{"compound": "Al3Ti", "space_group": "I4/mmm", "system": "Ir impurity, element-rich limits at μi = μi(pure element) or where a vacancy formation energy reaches zero, other compounds neglected", "method": "RPBE on r2SCAN geometries", "remark": "the same calculation in r2SCAN missed its lab check; this route is in doubt", "Q (V_Al mechanism, equilibrium, Ti-rich, from the most stable site) [eV]": 2.79, "activation energy for Al-vacancy-mediated diffusion at equilibrium under Al-rich conditions, referenced to the most stable site [eV]": 4.32}
{"compound": "Al2Cu", "space_group": "I4/mcm", "system": "Li impurity, element-rich limits at μi = μi(pure element) or where a vacancy formation energy reaches zero, other compounds neglected", "method": "PBEsol on r2SCAN geometries", "remark": "the same calculation in r2SCAN missed its lab check; this route is in doubt", "Q (V_Al mechanism, equilibrium, Cu-rich, from the most stable site) [eV]": 1.71, "activation energy for Al-vacancy-mediated diffusion at equilibrium under Al-rich conditions, referenced to the most stable site [eV]": 1.98}
{"compound": "AlNi", "space_group": "Pm-3m", "system": "Ag impurity, element-rich limits at μi = μi(pure element) or where a vacancy formation energy reaches zero, other compounds neglected", "method": "RPBE on r2SCAN geometries", "remark": "the same calculation in r2SCAN missed its lab check", "Q (V_Al mechanism, equilibrium, Ni-rich, from the most stable site) [eV]": 2.52, "activation energy for Al-vacancy-mediated diffusion at equilibrium under Al-rich conditions, referenced to the most stable site [eV]": 4.43}
{"compound": "ScAl3", "space_group": "Pm-3m", "system": "Ni impurity, element-rich limits at μi = μi(pure element) or where a vacancy formation energy reaches zero, other compounds neglected", "method": "PBEsol on r2SCAN geometries", "remark": "the same calculation in r2SCAN missed its lab check", "activation energy for Al-vacancy-mediated diffusion at equilibrium under Al-rich conditions, referenced to the most stable site [eV]": 2.92, "Q (V_Al mechanism, equilibrium, Sc-rich, from the most stable site) [eV]": 2.29}